Computed values

Q: What does PBEsol+DMFT give for Au$_{3}$Mn$_{2}$Ni (Cmmm, no. 65) (lattice fixed to that of Mn$_{2}$PdAu$_{3}$)?
A: The largest lasting magnetic moment of any d shell in the paramagnetic regime is 3.875 Bohr magnetons and the largest instantaneous d-shell magnetic moment is 3.960 Bohr magnetons.

Q: What does PBEsol+DMFT give for barium titanium trisulfide (BaTiS$_{3}$) (Pm$\bar{3}$m, no. 221)?
A: The largest lasting magnetic moment of any d shell in the paramagnetic regime is 0.034 Bohr magnetons and the largest instantaneous d-shell magnetic moment is 1.461 Bohr magnetons.